Computed values

1. ordered InSe0.75S0.25 (P-3m1), P-3m1 order with 17% unlike pairs: PBEsol+D3 harmonic mean of the directional hole effective masses 0.143 m_0
2. ordered ScGa0.5Al0.5O3 (Cm), -1.5% uniaxial strain along [100], other dimensions held: DFT-PBEsol (remark: doubtful) harmonic mean of the directional hole effective masses 3.485 m_0
3. Ga5AlN6 (R3), -0.8% uniaxial strain along [0001]: DFT-PBE harmonic mean of the directional hole effective masses 0.461 m_0, total energy per atom referenced to zero strain 0.805 meV per atom, uniaxial stress (tension positive) -2.656 GPa
4. AlBN2 (P-6m2): rev-vdW-DF2 harmonic mean of the directional hole effective masses 1.730 m_0
5. SnHfPb2O6 (P4/mmm): DFT (LDA) (remark: doubtful) harmonic mean of the directional hole effective masses 1.587 m_0
6. β-Ge3N4 (P6_3/m), +2.4% uniaxial strain along [1-100]: DFT-PBEsol (remark: doubtful) harmonic mean of the directional hole effective masses 4.629 m_0, total energy per atom referenced to zero strain 4.494 meV per atom
7. trigonal Se (P3121), +3% biaxial strain in the (0001) plane, other dimensions held: LAK harmonic mean of the directional hole effective masses 0.502 m_0 [lab value: unstrained Se (trigonal, P3121): hole mass = 1.4 m_e (density-of-states)]
8. matlockite-type BaFI: DFT (LDA) (remark: doubtful) harmonic mean of the directional hole effective masses 0.811 m_0
9. ZrSrO3 (R3m): WC harmonic mean of the directional hole effective masses 1.302 m_0
10. GeSi2O6 (C222): DFT-PBE (remark: doubtful) harmonic mean of the directional hole effective masses 2.834 m_0
11. LaTlCs2Cl6 (Fm-3m): RPBE harmonic mean of the directional hole effective masses 0.644 m_0
12. ScGaO3 (R3c): DFT-PBEsol (remark: doubtful) harmonic mean of the directional hole effective masses 1.915 m_0
13. α-FeF3, +1.12% shear strain between [11-20] and [1-100]: DFT-PBEsol (remark: doubtful) harmonic mean of the directional hole effective masses 1.317 m_0
14. In2GeSiO7 (Cm): DFT-PBEsol (remark: doubtful) harmonic mean of the directional hole effective masses 2.343 m_0
15. SnZrBa2O6 (P4/mmm): DFT-r2SCAN (remark: doubtful) harmonic mean of the directional hole effective masses 1.121 m_0
16. AgNCO (R3m), on the lattice of NaNCO: DFT (LDA) harmonic mean of the directional hole effective masses 1.129 m_0
17. orthorhombic MgSiN2 (Pna21), +1.6% biaxial strain in the (001) plane, other dimensions held: PBEsol+D3 harmonic mean of the directional hole effective masses 1.374 m_0
18. Pb3Se2Te (Immm), -1.6% uniaxial strain along [010]: DFT-PBE harmonic mean of the directional hole effective masses 0.122 m_0, total energy per atom referenced to zero strain 2.967 meV per atom, uniaxial stress (tension positive) -1.906 GPa
19. ordered Ca0.5Ba0.5SnO3 (P4/mmm): DFT-r2SCAN (remark: doubtful) harmonic mean of the directional hole effective masses 1.931 m_0
20. Al3P2As (P3m1), +2.25% shear strain between [11-20] and [1-100]: DFT (LDA) harmonic mean of the directional hole effective masses 0.329 m_0, total energy per atom referenced to zero strain 1.686 meV per atom, shearing stress (τ) 1.157 GPa
21. S (P3_221), at 4.5 GPa: DFT (LDA) harmonic mean of the directional hole effective masses 0.295 m_0
22. ordered ScIn0.5Ga0.5O3 (P-6m2): DFT-r2SCAN (remark: doubtful) harmonic mean of the directional hole effective masses 1.219 m_0
23. ordered MgS0.5Se0.5 (P3m1), at 2 GPa: BLYP harmonic mean of the directional hole effective masses 0.677 m_0
24. ordered SnS1.5Se0.5, 2D sheet: DFT (LDA) (remark: doubtful: the gap is so narrow that the bands may be inverted) harmonic mean of the directional hole effective masses 0.316 m_0
25. Be3BaO4 (P-62c): revPBE (remark: doubtful) harmonic mean of the directional hole effective masses 1.799 m_0
26. GaAl2N3 (Immm), +0.8% uniaxial strain along [100]: PBEsol+D3(BJ) (remark: doubtful) harmonic mean of the directional hole effective masses 0.734 m_0
27. eskolaite (Cr2O3): DFT-PBE (remark: doubtful) harmonic mean of the directional hole effective masses 2.645 m_0
28. 15R-SiC, +1% biaxial strain in the (0001) plane: GFN1-xTB (tight binding) harmonic mean of the directional hole effective masses 0.878 m_0, total energy per atom referenced to zero strain 3.407 meV per atom, average in-plane normal stress (+ tensile, − compressive) 4.754 GPa [lab value: unstrained SiC (6H, P63mc): hole mass = 1 m_e]
29. Sn2ZrTiO6 (P4mm): DFT (LDA) harmonic mean of the directional hole effective masses 0.445 m_0
30. Mo2Se3Te (P-3m1): DFT (LDA) harmonic mean of the directional hole effective masses 1.015 m_0
31. matlockite (PbFCl) (P4/nmm), at 2 GPa: DFT-r2SCAN (remark: doubtful) harmonic mean of the directional hole effective masses 0.943 m_0
32. Cd2Zn2S3Se (Pmm2): DFT (LDA) harmonic mean of the directional hole effective masses 0.283 m_0